Simulation summary

We ran ωB97M-V//ωB97X-D3(BJ) on the gas-phase ion-pair formation e⁻ + CH2FBr → CHFBr⁺ + H⁻ + e⁻ (remark: not checked against measurements) and found that its thermochemical threshold at 0 K is 11.69 eV. When the gas-phase DI channel e⁻ + ZnCl(NiPr₂) → 2e⁻ + Zn(NiPr₂)⁺ + Cl is calculated with r2SCAN-D4//ωB97X-D3(BJ) (remark: not checked against measurements; a ground state's spin is unsure), the thermochemical threshold at 0 K is 11.45 eV.